{"formula": "clean GaN(10-10) slab", "case": "Cl atom (in Cl2MoO2; bonded to Mo) of reacted MoO2Cl2 (split into ClMoO2 (on Ga and N) and Cl (on Ga)), coverage 1.01 per nm²", "xc": "r²SCAN on r²SCAN+rVV10 geometries", "remark": "other products may be lower", "Bader charge of Cl (ground state) [e]": -0.47}
{"formula": "reaction of adsorbed cyclo[CCHCHCHCHCH] with adsorbed O to adsorbed cyclo[CCCHCHCHCH] and OH on Ru(10-15)", "xc": "optB88-vdW//rev-vdW-DF2", "remark": "the same calculation in rev-vdW-DF2 missed its lab check", "activation barrier from the separately adsorbed reactants [eV]": 1.67}
{"formula": "2H-MoS2 (P63/mmc) with Nb on 4.17% of the Mo sites (7.7×10²⁰ cm⁻³)", "case": "bulk layered crystal, periodic array of neutral dopants, at the undoped r2SCAN+rVV10 lattice, no spin-orbit coupling", "xc": "LAK on r²SCAN+rVV10 geometries", "remark": "the same calculation in HSE06 missed its lab check", "optical effective mass along c (undoped host with as many holes in rigid bands) [m_e]": 1.05, "optical effective mass perpendicular to c (undoped host with as many holes in rigid bands) [m_e]": 0.781}
{"formula": "unsupported (100) thin film of fluorite-structured CeO2 (Fm-3m) with 8 cation layers", "case": "bare", "xc": "one-shot HSE06 on r²SCAN+rVV10 orbitals and geometries", "remark": "not checked against measurements; one-shot gaps come out too wide in this compound; the k-mesh can miss a band edge", "electron affinity (mean of both faces) [eV]": 3.65, "calculated band gap (counting any surface states) [eV]": 4.14}
{"formula": "amorphous Al2O3 with 7.2 OH per nm²", "case": "butylphosphonic acid adsorbed, 1.11 nm² cell", "xc": "rev-vdW-DF2//r²SCAN+rVV10", "remark": "not checked against measurements; one patch of a glass that a learned potential made; the slab has a lower form", "molecular adsorption energy (negative if bound) [eV]": -2.40}
{"formula": "Mo(110), with half a layer of O in threefold hollows (2×1)", "case": "C atom (in C4H10AlO; bonded to 3 H and Al) of reacted AlMe2(OiPr) (split into C4H10AlO (on Mo and O) and CH3 (on Mo)), coverage 0.89 per nm²", "xc": "PBEsol ΔSCF on r²SCAN+rVV10 geometries", "remark": "its lab check passed, but had no case like this; other products may be lower; the hole is probably overscreened in this small cell", "core-level C 1s binding energy (from the Fermi level, calibrated to one measured line) [eV]": 284.37}
{"formula": "electron-attachment-induced fragmentation of vapor-phase PHCl2 into PCl2⁻ and neutral H", "xc": "CCSD(T)//ωB97X-D3(BJ)", "remark": "not checked against measurements", "thermochemical threshold energy at 0 K [eV]": 1.43}
{"formula": "antipolar orthorhombic (Pbca) HfO2 doped with 18.8 cat.% Sb, charge-compensated by oxygen vacancies on 4.69% of the O sites", "case": "stress-free, one quasi-random Hf26Sb6O61 cell", "xc": "r²SCAN+rVV10", "remark": "a more distorted form of the stress-free antipolar phase is lower", "volume per cation site [Å³]": 33.93}
{"formula": "a single Ag adatom on Ag(111)", "case": "unreacted with the surface", "xc": "RPBE", "remark": "the same calculation in r2SCAN+rVV10 missed its lab check", "binding energy against the free atom (positive if bound) [eV]": 1.54}
{"formula": "V_N near the Al2O3/GaN(0001) interface", "case": "0.9 Å into the GaN from interface 2, the N face, (000-1), of GaN against Al2O3, at a site bonded to 1 Al + 3 Ga", "xc": "TASK", "remark": "one site in one model; a metastable level in HSE06; not converged with the cell's size; the same calculation in HSE06 missed its lab check", "transition level above valence band of GaN (+3/+2) [eV]": 0.35}
{"formula": "(111) surface of silicon with one F atop every top-layer Si atom", "case": "etch step (*Si)3SiF + Cl(g) → (*Si)2SiClF + *Si• (Cl• breaking the Si-Si back bond), 1.15 nm² cell", "xc": "HSE06-D3(BJ)//r²SCAN+rVV10", "remark": "this method missed its lab check on barriers; a barrierless path may exist; its electronic state is in doubt; semilocal DFT tends to lower or remove radicals' barriers; the saddle may be that of another motion; without the halogen atom's spin-orbit coupling", "transition-state energy (relative to the separated reactants) [eV]": -0.91}
{"formula": "amorphous InGaZnO4", "case": "O atom (bonded to 1 Ga and 2 Zn at 1.86 to 2.00 Å), defect-free, quenched sample 1", "xc": "r²SCAN with semicore states", "remark": "such values missed their lab check; a learned potential made the glass", "quadrupole coupling C_Q of ¹⁷O [MHz]": 4.09}
{"formula": "amorphous Ga-Zn oxide (Ga:Zn = 2:1)", "case": "O atom (bonded to 3 Ga; 3.67 Å from the defect) at an O vacancy (charge +2; the missing O was bonded to 3 Ga; nearest metals Ga at 2.2 Å, Ga at 2.2 Å, Ga at 2.8 Å, Ga at 3.3 Å and Zn at 3.4 Å)", "xc": "HSE06 on r²SCAN geometries", "remark": "such values missed their lab check; a learned potential made the glass; includes a lasting rearrangement of the glass", "quadrupole coupling C_Q of ¹⁷O [MHz]": 4.88}
{"formula": "IrF5 + CH3F abstraction channel of the gas-phase IrF6 + CH3 reaction", "xc": "PBE0-D3(BJ) on a saddle from the learned potential OrbMol-v2", "remark": "not checked against measurements; DFT didn't confirm this saddle; strong spin-orbit coupling is left out", "transition-state electronic energy relative to the separated reactants (triplet path) [kJ/mol]": -36.0}
{"formula": "tetragonal (P42/nmc) phase of Hf0.5Zr0.5O2 doped with Co on 3.12% of cation sites, with 1.56% of the O sites vacant for charge compensation", "case": "stress-free, one quasi-random Zr16Hf15CoO63 cell", "xc": "r²SCAN+rVV10", "mean Bader charge of Co [e]": 1.36, "mean Bader charge of Hf [e]": 2.73, "mean Bader charge of Zr [e]": 2.70, "mean Bader charge of O [e]": -1.36}
{"formula": "M-phase (P21/c) ZrO2 (011) film with 8 layers of metal ions and vacuum on both sides", "case": "with 1 × (O replaced by NH) on each face per 38 Å² cell", "xc": "r²SCAN+rVV10", "remark": "not checked against measurements", "surface stress along the cell's 5.13 Å edge (positive if tensile) [N/m]": -0.77, "surface stress perpendicular to the cell's 5.13 Å edge (positive if tensile) [N/m]": 2.45, "magnitude of the shear surface stress along the cell's 5.13 Å edge [N/m]": 0.77}
{"formula": "clean RuAl(110) slab", "case": "surface Ru atom (bonded to 6 Al and 4 Ru, and to C and Pt of the adsorbate; 0.2 Å above the adsorbate-free surface's top heavy atom) beside reacted Pt(MeCp)Me3 (split into C8H12Pt (on Al and Ru), CH3 (on Al and Ru) and H (on Ru)), coverage 1.00 per nm²", "xc": "RPBE ΔSCF on r²SCAN+rVV10 geometries", "remark": "its lab check passed, but had no case like this; other products may be lower", "core-level Ru 3d5/2 binding-energy shift (relative to the substrate's own line) [eV]": 0.30}
{"formula": "H interstitial in an amorphous In-Ga mixed oxide (In:Ga = 1:5 by moles of metal)", "case": "180-atom sample no. 4, Fermi level at the conduction band minimum, against ½H2", "xc": "DFT-r2SCAN", "remark": "a learned potential made the glass; not checked against measurements", "formation energy at the most stable site (charge +1) [eV]": -0.72, "formation energy at the most stable site (charge -1, counting only the hydride at -1) [eV]": 0.17}
{"formula": "layer of Br adatoms on the (111) surface of Al3Sc with mixed Al-Sc termination", "case": "1.16 nm² cell", "xc": "rev-vdW-DF2", "remark": "not checked against measurements; lies above a mixture of thinner and denser layers in rev-vdW-DF2", "mean formation energy per adsorbate (8.6 per nm², against Br2(g)) [eV]": -1.95}
{"formula": "gas-phase dissociative ionization e⁻ + Ni(C2Me2)(CO)2 → Ni(CO)2⁺ + MeC≡CMe + 2 e⁻", "case": "C2Me2: 2-butyne", "xc": "B2GP-PLYP-D3(BJ)//ωB97X-D3(BJ)", "remark": "not checked against measurements", "thermochemical threshold energy at 0 K [eV]": 10.68}
{"formula": "β-gallium(III) oxide", "case": "substitutional lithium impurity at the gallium site, on the Ga site with 6 O neighbours at a mean 2.00 Å, net spin 1 μB at charge -1 and 0 μB at charge -2, in a metastable form at charge -1", "xc": "DFT-r2SCAN", "remark": "such barriers missed their lab check, and real ones can be far lower", "classical capture barrier from the configuration-coordinate curves (electron capture at charge -1) [eV]": 0.89, "Marcus capture barrier (electron capture at charge -1) [eV]": 1.33}
{"formula": "α-cristobalite SiO2(101) with 4.9 Q3 silanols (single Si-OH) per nm²", "case": "reaction O-AlMeCl* + H2O + H2O → O-AlCl(OH)* + CH4 + H2O (co-reactant's ligand exchange; following O-H* + AlMe2Cl → O-AlMeCl* + CH4; the grafted Al is bonded to one O and one OH of the surface), 1.63 nm² cell", "xc": "rev-vdW-DF2//r²SCAN+rVV10", "remark": "not checked against measurements", "co-adsorption energy of both molecules before reaction (negative if bound) [eV]": -1.60, "reaction energy (from the separated reactants to the separated products) [eV]": -0.69, "reaction energy (from the separated reactants to the separated products, at the best site found) [eV]": -1.50, "reaction energy (from the separated reactants to the adsorbed products, before desorption) [eV]": -2.30, "desorption energy of both gaseous products [eV]": 1.61}
{"formula": "gaseous InMe(SH)", "case": "name: methyl(sulfanyl)indium", "xc": "CCSD(T)//ωB97X-D3(BJ)", "remark": "not checked against measurements", "vertical ionization energy [eV]": 7.44, "adiabatic ionization energy [eV]": 6.55, "vertical electron affinity [eV]": 1.49, "adiabatic electron affinity [eV]": 1.97, "anion vertical detachment energy [eV]": 2.21}
{"formula": "otherwise clean Si(001)-2×1, with one P atom in the nearest like top site that isn't bonded to the site", "case": "reaction SiH2Cl* → SiH2* + Cl* (decomposition of an adsorbed fragment; the group's Cl moves to a surface Si atom that is three or more bonds from its site, and its Si atom bonds to a surface Si atom that is two bonds from its site) at the two atoms of one dimer (Si-SiH2Cl and Si-Cl), 2.36 nm² cell", "xc": "RPBE//r²SCAN+rVV10", "remark": "r2SCAN+rVV10 missed its lab check on barriers; a state with two lone dangling bonds may have a lower, spin-polarized form; its electronic state is in doubt", "reverse barrier [eV]": 1.09}